Calculated properties

Q: What does scalar-relativistic Hartree-Fock give for the selenium–ruthenium neutral-atom pair in isolation (lowest state found, impact parameter b = 0, vs. Ecm) (remark: not checked against measurements)?
A: The closest-approach distance at 1000 eV is 0.633 Å and the closest-approach distance at 3000 eV is 0.4577 Å.

Task: estimate the scalar-relativistic PBE0 result for the carbon–germanium neutral-atom pair in isolation (lowest state found, impact parameter b = 0, vs. Ecm) (remark: not checked against measurements).
Answer: closest-approach distance at 1000 eV 0.3655 Å and closest-approach distance at 3000 eV 0.2228 Å

Task: estimate the scalar-relativistic MP2 result for an isolated pair of neutral Cd and Re atoms (lowest electronic state found, head-on collision, by centre-of-mass energy) (remark: not checked against measurements; lacks spin-orbit coupling, which matters here).
Answer: closest-approach distance at 3 eV 2.152 Å, closest-approach distance at 10 eV 1.839 Å, closest-approach distance at 30 eV 1.542 Å and closest-approach distance at 100 eV 1.230 Å

Task: estimate the scalar-relativistic LDA result for the sulfur–argon neutral-atom pair in isolation (lowest state found, impact parameter b = 0, vs. Ecm) (remark: not checked against measurements).
Answer: closest-approach distance at 1 eV 1.893 Å, closest-approach distance at 3 eV 1.672 Å, closest-approach distance at 10 eV 1.434 Å, closest-approach distance at 30 eV 1.207 Å, closest-approach distance at 100 eV 0.950 Å and closest-approach distance at 300 eV 0.681 Å

Q: What does scalar-relativistic MP2 give for the cobalt–gold neutral-atom pair in isolation (lowest state found, impact parameter b = 0, vs. Ecm) (remark: not checked against measurements; less sure, as one determinant describes the pair poorly)?
A: The closest-approach distance at 1 eV is 1.843 Å, the closest-approach distance at 3 eV is 1.756 Å and the closest-approach distance at 10 eV is 1.584 Å.

Task: estimate the scalar-relativistic MP2 result for the cobalt–rhenium neutral-atom pair in isolation (lowest state found, impact parameter b = 0, vs. Ecm) (remark: not checked against measurements; lacks spin-orbit coupling, which matters here; less sure, as one determinant describes the pair poorly; far from CCSD(T), as second order isn't enough).
Answer: closest-approach distance at 3 eV 1.534 Å

Q: What does scalar-relativistic CCSD(T) give for the cobalt–germanium neutral-atom pair in isolation (lowest state found, impact parameter b = 0, vs. Ecm) (remark: not checked against measurements; less sure, as one determinant describes the pair poorly)?
A: The closest-approach distance at 1 eV is 1.688 Å and the closest-approach distance at 100 eV is 0.993 Å.

Q: What does scalar-relativistic MP2 give for the gallium–molybdenum neutral-atom pair in isolation (lowest state found, impact parameter b = 0, vs. Ecm) (remark: not checked against measurements)?
A: The closest-approach distance at 1 eV is 2.018 Å, the closest-approach distance at 3 eV is 1.853 Å, the closest-approach distance at 10 eV is 1.599 Å, the closest-approach distance at 30 eV is 1.356 Å, the closest-approach distance at 100 eV is 1.078 Å and the closest-approach distance at 300 eV is 0.835 Å.